When CsFe2SbP [Cmcm] is calculated with AM05 (remark: doubtful: it includes the strain energy of another functional's geometry), the energy relative to the composition-weighted average of CsFe2P2 and CsFe2Sb2 in their I4/mmm forms is 58.87 meV per atom.